First-principles data

1. Ti₂Al₅Ge in Cmmm, (110) surface: PBEsol surface energy 1.52 J/m²